Calculated properties

When Al2PSb [P3m1] is calculated with PBEsol, the calculated min. direct gap is 0.263 eV.

When CdZn2Se3 [Imm2] is calculated with HSE06, the calculated min. direct gap is 1.979 eV.